Simulation summary

amorphous SiO2 with 4.1 OH/nm², reaction O-H* + Mo(C6H6)2 → O-Mo(C6H6)(C6H6·H)* at a full inhibitor layer of (dimethylamino)trimethylsilane (bound by SiMe3(NMe2) + H* → SiC3H9* + C2H7N; 2.8 per nm²), less one molecule per cell,, lateral cell area: 1.45 nm² / HSE06-D3(BJ)//r2SCAN+rVV10 (remark: not checked against measurements; a structure isn't fully relaxed; one patch of a glass that a learned potential made; the slab has a lower form) / transition-state energy relative to the separated reactants: 1.59 eV / TS energy on the inhibited surface relative to that on the uninhibited surface, each at its best site: 1.45 eV / final-state energy with products adsorbed, relative to reactants at infinite separation: 0.20 eV
β-Si3N4(0001) surface terminated with 6.0 OH nm⁻² and 6.0 NH nm⁻², reaction O-H* + HfCl4 → O-HfCl3* + HCl at a full inhibitor layer of (dimethylamino)trimethylsilane (bound by SiMe3(NMe2) + H* → SiC3H9* + C2H7N; 2.0 per nm²), lateral cell area: 1.50 nm² / optB88-vdW//r2SCAN+rVV10 (remark: not checked against measurements; from a constrained structure, not a true saddle; the slab has a lower form) / transition-state energy relative to the separated reactants: 0.84 eV / barrier height measured from the adsorbed state: 1.28 eV / TS energy on the inhibited surface relative to that on the uninhibited surface, each at its best site: 0.77 eV